DFT results

1. Li2TiMoO6 (R3): r2SCAN+U ΔHf -2.51 eV/atom
2. LiInSb4 (F222): r2SCAN+rVV10 theoretical smallest valence-to-conduction band separation at the same k-point 1.12 eV
3. Li2AuTaTe4 (P-42m), compare: mixture: RPBE GGA-RPBE atomic volume 37.54 Å³/atom, RPBE enthalpy of formation ΔHf at 0 K -0.581 eV/atom
4. Rb3AgAu3 (Cmcm): r²SCAN ratio of the two largest principal plasma energies (smaller/larger) 0.63, flat-surface absorptance averaged over the solar spectrum 57 %, LSPR quality factor −ε′/ε″ (λ = 1064 nm) 0.32, reflectivity R(λ = 1064 nm) 46 %, polarization contrast in reflectance at 1064 nm 39 points